NaMg2AlS4 in I-42m
functional: PET-OMat-S (machine-learned potential)
Voigt–Reuss–Hill shear modulus: 16.60 GPa
E_VRH: 44.66 GPa
elastic stiffness constant C11: 73.85 GPa
elastic stiffness constant C12: 39.48 GPa
elastic stiffness constant C13: 42.95 GPa
elastic stiffness constant C33: 47.60 GPa

Al1 Ga1 Hg1 Sc1 in Pmmm
functional: SevenNet-l3i5 (machine-learned potential)
Voigt–Reuss–Hill shear modulus: 22.97 GPa
E_VRH: 62.71 GPa
νH: 0.365
polycrystalline longitudinal sound velocity: 3.785 km s⁻¹
aggregate shear-wave velocity VS: 1.744 km s⁻¹
Debye temperature from elastic constants: 220.0 K

HfTiN2O in I4mm
functional: GGA-PBEsol
Voigt–Reuss–Hill shear modulus: 43.54 GPa
E_VRH: 120.3 GPa
elastic stiffness constant C11: 209.3 GPa
elastic stiffness constant C12: 157.2 GPa
elastic stiffness constant C13: 130.8 GPa

As1 C1 Ti2 in P63/mmc
functional: SevenNet-l3i5 (machine-learned potential)
remark: doubtful: it relaxed to a cell whose proportions differ from the given one's by over 8%
Voigt–Reuss–Hill shear modulus: 70.20 GPa
E_VRH: 179.7 GPa
elastic stiffness constant C11: 213.7 GPa
elastic stiffness constant C12: 71.93 GPa
elastic stiffness constant C13: 107.2 GPa
elastic stiffness constant C33: 233.1 GPa

Co2Al3Si in Pn-3m
functional: PET-OMAD-S (machine-learned potential)
Voigt–Reuss–Hill shear modulus: 66.11 GPa
E_VRH: 170.9 GPa
highest Γ-point phonon frequency of the simulation cell: 364.7 cm^-1
enthalpy of mixing ΔH_mix from the Fm-3m end members CoSi2 and CoAl2: -19.88 meV atom⁻¹
νH: 0.292
polycrystalline longitudinal sound velocity: 7.083 km s⁻¹

C3 N3 Nb1 Ti5 in P4mm
functional: PET-MAD-S 1.6 (machine-learned potential)
Voigt–Reuss–Hill shear modulus: 171.6 GPa
E_VRH: 422.0 GPa
elastic stiffness constant C11: 474.4 GPa
elastic stiffness constant C12: 192.2 GPa
elastic stiffness constant C13: 112.0 GPa
elastic stiffness constant C33: 559.7 GPa

MnAlSn in Pnma
functional: GGA-PBEsol
Voigt–Reuss–Hill shear modulus: 82.21 GPa
E_VRH: 205.8 GPa
νH: 0.252
polycrystalline longitudinal sound velocity: 5.816 km s⁻¹
aggregate shear-wave velocity VS: 3.351 km s⁻¹

Al6 N8 Sn1 Zn1 in P-42m
functional: PET-OMat-S (machine-learned potential)
Voigt–Reuss–Hill shear modulus: 105.5 GPa
E_VRH: 263.4 GPa
elastic stiffness constant C11: 264.9 GPa
elastic stiffness constant C12: 130.3 GPa
elastic stiffness constant C13: 131.7 GPa
elastic stiffness constant C33: 252.9 GPa

B2 Ba1 C1 Pt2 in I4/mmm
functional: PET-OMat-S (machine-learned potential)
Voigt–Reuss–Hill shear modulus: 51.34 GPa
E_VRH: 139.0 GPa
elastic stiffness constant C11: 188.8 GPa
elastic stiffness constant C12: 162.4 GPa
elastic stiffness constant C13: 110.7 GPa
elastic stiffness constant C33: 288.7 GPa

Cu2 Pt1 Zr1 in P4/mmm
functional: SevenNet-l3i5 (machine-learned potential)
Voigt–Reuss–Hill shear modulus: 36.67 GPa
E_VRH: 100.1 GPa
elastic stiffness constant C11: 175.9 GPa
elastic stiffness constant C12: 137.0 GPa
elastic stiffness constant C13: 94.89 GPa
elastic stiffness constant C33: 137.6 GPa

InAl3S4 in P63mc
functional: PET-MAD-S 1.6+D3(BJ) (machine-learned potential)
Voigt–Reuss–Hill shear modulus: 20.30 GPa
E_VRH: 51.39 GPa
elastic stiffness constant C11: 111.3 GPa
elastic stiffness constant C12: 36.91 GPa
elastic stiffness constant C13: 11.98 GPa
elastic stiffness constant C33: 38.36 GPa

Pb3 S1 Se1 Te1 in C2/m
functional: PET-OMat-S (machine-learned potential)
Voigt–Reuss–Hill shear modulus: 22.78 GPa
E_VRH: 58.30 GPa
highest Γ-point phonon frequency of the simulation cell: 180.7 cm^-1
enthalpy of mixing ΔH_mix from the P-3m1 end members Pb3STe2 and Pb3SSe2: 9.588 meV atom⁻¹
νH: 0.280
polycrystalline longitudinal sound velocity: 3.100 km s⁻¹

Ge1 Mg2 Se6 Ti1 in R3
functional: PET-OMAD-S (machine-learned potential)
Voigt–Reuss–Hill shear modulus: 21.13 GPa
E_VRH: 56.83 GPa
elastic stiffness constant C11: 98.18 GPa
elastic stiffness constant C12: 53.89 GPa
elastic stiffness constant C13: 42.16 GPa
elastic stiffness constant C33: 81.81 GPa

Ba4 S3 Se1 in Pm-3m
functional: PET-MAD-S 1.6+D3(BJ) (machine-learned potential)
Voigt–Reuss–Hill shear modulus: 28.30 GPa
E_VRH: 70.05 GPa
elastic stiffness constant C11: 102.0 GPa
elastic stiffness constant C12: 15.76 GPa
elastic stiffness constant C44: 21.21 GPa
νH: 0.238

Rh3 Ti2 Y1 in P4/mmm
functional: GGA-PBEsol
Voigt–Reuss–Hill shear modulus: 53.60 GPa
E_VRH: 144.7 GPa
elastic stiffness constant C11: 231.8 GPa
elastic stiffness constant C12: 119.2 GPa
elastic stiffness constant C13: 120.3 GPa
elastic stiffness constant C33: 267.0 GPa

Al1 Ba3 O5 in I4/mcm
functional: MACE-MPA-0 (machine-learned potential)
Voigt–Reuss–Hill shear modulus: 16.82 GPa
E_VRH: 46.58 GPa
elastic stiffness constant C11: 98.47 GPa
elastic stiffness constant C12: 54.70 GPa
elastic stiffness constant C13: 49.72 GPa
elastic stiffness constant C33: 102.1 GPa

Ti2HgCl4 in C2/m
functional: DFT-LDA
Voigt–Reuss–Hill shear modulus: 14.59 GPa
E_VRH: 36.97 GPa
νH: 0.267
polycrystalline longitudinal sound velocity: 3.142 km s⁻¹
aggregate shear-wave velocity VS: 1.772 km s⁻¹

As2 C2 Ti3 Zr1 in P3m1
functional: GGA-PBEsol
Voigt–Reuss–Hill shear modulus: 79.12 GPa
E_VRH: 206.6 GPa
elastic stiffness constant C11: 231.6 GPa
elastic stiffness constant C12: 147.6 GPa
elastic stiffness constant C13: 135.7 GPa
elastic stiffness constant C33: 298.8 GPa

O3 Sb1 Sc1 in R3m
functional: PET-OMat-S (machine-learned potential)
Voigt–Reuss–Hill shear modulus: 33.43 GPa
E_VRH: 88.49 GPa
elastic stiffness constant C11: 167.3 GPa
elastic stiffness constant C12: 84.83 GPa
elastic stiffness constant C13: 36.35 GPa
elastic stiffness constant C33: 125.0 GPa

Ba1 Sn1 Zn1 in C2/m
functional: PET-OMat-S (machine-learned potential)
Voigt–Reuss–Hill shear modulus: 21.52 GPa
E_VRH: 51.77 GPa
νH: 0.203
polycrystalline longitudinal sound velocity: 3.121 km s⁻¹
aggregate shear-wave velocity VS: 1.905 km s⁻¹
Debye temperature from elastic constants: 201.6 K

S1 Sc3 in Cmcm
functional: PET-OMAD-S (machine-learned potential)
Voigt–Reuss–Hill shear modulus: 44.41 GPa
E_VRH: 111.1 GPa
νH: 0.251
polycrystalline longitudinal sound velocity: 6.072 km s⁻¹
aggregate shear-wave velocity VS: 3.500 km s⁻¹
Debye temperature from elastic constants: 432.7 K

Ge1 Ir2 Zn1 in Fm-3m
functional: MACE-MPA-0 (machine-learned potential)
Voigt–Reuss–Hill shear modulus: 42.56 GPa
E_VRH: 120.3 GPa
elastic stiffness constant C11: 259.1 GPa
elastic stiffness constant C12: 218.7 GPa
elastic stiffness constant C44: 69.77 GPa
νH: 0.414

As1 Cl4 P3 Te4 in P3m1
functional: rVV10
remark: doubtful: it relaxed to a cell whose proportions differ from the given one's by over 8%
Voigt–Reuss–Hill shear modulus: 21.29 GPa
E_VRH: 53.46 GPa
elastic stiffness constant C11: 81.88 GPa
elastic stiffness constant C12: 20.86 GPa
elastic stiffness constant C13: 22.34 GPa
elastic stiffness constant C33: 45.10 GPa

In1 N4 Sc2 Y1 in Cmmm
functional: PET-OMAD-S (machine-learned potential)
Voigt–Reuss–Hill shear modulus: 115.1 GPa
E_VRH: 286.0 GPa
νH: 0.243
polycrystalline longitudinal sound velocity: 7.582 km s⁻¹
aggregate shear-wave velocity VS: 4.419 km s⁻¹
Debye temperature from elastic constants: 631.9 K

Ge1 Li1 Ru1 Ta1 in F-43m
functional: PET-OMat-S (machine-learned potential)
Voigt–Reuss–Hill shear modulus: 84.20 GPa
E_VRH: 217.1 GPa
elastic stiffness constant C11: 239.0 GPa
elastic stiffness constant C12: 138.1 GPa
elastic stiffness constant C44: 118.7 GPa
νH: 0.289

Br2 Cl3 Fr2 Na3 in Cm
functional: GGA-PBEsol
Voigt–Reuss–Hill shear modulus: 8.03 GPa
E_VRH: 20.94 GPa
highest Γ-point phonon frequency of the simulation cell: 195.3 cm^-1
enthalpy of mixing ΔH_mix from the C2/m end members Fr2Na3Br5 and Fr2Na3Cl5: 2.246 meV atom⁻¹
νH: 0.303
polycrystalline longitudinal sound velocity: 2.655 km s⁻¹

Ru2Rh4In5Ga in I4mm
functional: PET-OMat-S (machine-learned potential)
Voigt–Reuss–Hill shear modulus: 61.74 GPa
E_VRH: 163.3 GPa
highest Γ-point phonon frequency of the simulation cell: 216.5 cm^-1
enthalpy of mixing ΔH_mix from the P4/mmm end members RuRh2Ga3 and RuRh2In3: 19.66 meV atom⁻¹
νH: 0.323
polycrystalline longitudinal sound velocity: 4.721 km s⁻¹

Ba1 Cd2 Sr1 Zn2 in P-3m1
functional: PET-OMAD-S (machine-learned potential)
Voigt–Reuss–Hill shear modulus: 13.22 GPa
E_VRH: 34.95 GPa
elastic stiffness constant C11: 61.54 GPa
elastic stiffness constant C12: 26.12 GPa
elastic stiffness constant C13: 24.88 GPa
elastic stiffness constant C33: 34.49 GPa

Ag1 Al2 Li1 Te4 in I-4
functional: PET-MAD-S 1.6 (machine-learned potential)
Voigt–Reuss–Hill shear modulus: 16.23 GPa
E_VRH: 42.41 GPa
elastic stiffness constant C11: 50.46 GPa
elastic stiffness constant C12: 28.79 GPa
elastic stiffness constant C13: 30.26 GPa
elastic stiffness constant C33: 49.33 GPa

B1 N1 Zr3 in R-3
functional: SevenNet-l3i5 (machine-learned potential)
Voigt–Reuss–Hill shear modulus: 54.19 GPa
E_VRH: 146.7 GPa
elastic stiffness constant C11: 231.5 GPa
elastic stiffness constant C12: 134.6 GPa
elastic stiffness constant C13: 136.5 GPa
elastic stiffness constant C33: 228.5 GPa

Ag2 Cs4 Nb1 Se8 Ta1 in F222
functional: PET-MAD-S 1.6 (machine-learned potential)
Voigt–Reuss–Hill shear modulus: 8.47 GPa
E_VRH: 21.51 GPa
highest Γ-point phonon frequency of the simulation cell: 307.6 cm^-1
enthalpy of mixing ΔH_mix from the Fddd end members Cs2AgNbSe4 and Cs2AgTaSe4: -0.039 meV atom⁻¹
νH: 0.270
polycrystalline longitudinal sound velocity: 2.367 km s⁻¹

H1 I1 O1 Sr1 in P63mc
functional: MACE-MPA-0 (machine-learned potential)
Voigt–Reuss–Hill shear modulus: 10.18 GPa
E_VRH: 27.74 GPa
elastic stiffness constant C11: 55.76 GPa
elastic stiffness constant C12: 26.82 GPa
elastic stiffness constant C13: 18.89 GPa
elastic stiffness constant C33: 60.55 GPa